Calculated properties

TaN [P-6m2], WC-type structure, under a constant hydrostatic pressure of 4 GPa, in tension along [2-1-10], other stresses relaxed, stress and strain counted from the hydrostatic state
functional: r²SCAN
length of the most stretched Ta–N bond at 0% tensile strain: 2.218 Å
length of the most stretched Ta–N bond at 1% tensile strain: 2.225 Å
length of the most stretched Ta–N bond at 2.5% tensile strain: 2.235 Å
length of the most stretched Ta–N bond at 5% tensile strain: 2.254 Å
length of the most stretched Ta–N bond at 7.5% tensile strain: 2.273 Å
length of the most stretched Ta–N bond at 10% tensile strain: 2.293 Å